Calculated properties

[SOGGA] InSnI3 (No. 12), (110) surface plane, 8.6 Å thick layer: theoretical band-gap energy = 2.1 eV